Simulation summary

[r2SCAN+rVV10] tetragonal ordered Ga₀.₂Al₀.₈Sb in I4̄: modulus of rigidity = 33 GPa, Young modulus = 82 GPa
[r²SCAN] orthorhombic Pb₃La₇O₂ in Cmmm: modulus of rigidity = 29 GPa, Young modulus = 76 GPa